Calculated properties

When a C atom (in C5H7O2; bonded to 3 H and C; C-C 1.49 Å) of reacted acetylacetone (enol) (split into C5H7O2 (on Si) and H (on O)) on dehydrated amorphous SiO$_{2}$ with strained, exposed Si sites and 1.4 free OH/nm² (areal coverage of 0.69 per square nanometer) is calculated with HSE06 ΔSCF on r2SCAN+rVV10 geometries (remark: not checked against measurements; one small patch, and a learned potential made the glass; the surface is metastable, as it has a lower form; other products may be lower), the C 1s CLS (zero at C attached to 3 H and C in gas-phase acacH, with a heavy-atom bond length of 1.50 Å) is 0.22 eV. When a C atom (in C6H14N; bonded to H, N and 2 C; one of 2 alike) of the adsorbed product of the step SiH3(NiPr2) → SiH3* + NiPr2* on bare Ru(0001) (coverage 0.99 per nm²) is calculated with RPBE ΔSCF on r2SCAN+rVV10 geometries (remark: not checked against measurements; the product may have lower forms), the core-level C 1s binding-energy shift (relative to C bonded to H, N and 2 C in gaseous SiH3(NiPr2), after adding the adsorbate-free surface's work function) is -1.23 eV. We ran HSE06 ΔSCF on r2SCAN+rVV10 geometries on a C atom (bonded to 2 H and 2 C) of intact adsorbed EtCOOH on hydroxylated monoclinic HfO2(-111), with 2.3 terminal OH and 2.3 bridging OH per nm² (coverage 0.76 per nm²) (remark: not checked against measurements; at best metastable, as a reacted form is lower) and found that its core-level C 1s binding-energy shift (relative to C bonded to 2 H and 2 C in gaseous EtCOOH) is -0.61 eV. We ran HSE06 ΔSCF on r2SCAN+rVV10 geometries on a C atom (bonded to 3 H and Ga; one of 3 alike) of intact adsorbed GaMe3 on amorphous Al2O3 with 7.2 OH per nm² (coverage 0.90 per nm²) (remark: not checked against measurements; one small patch, and a learned potential made the glass; the surface is metastable, as it has a lower form; a bond of the surface opens) and found that its C 1s binding energy shift with respect to C bound to 3 H and one Ga in gaseous trimethylgallium is -1.41 eV.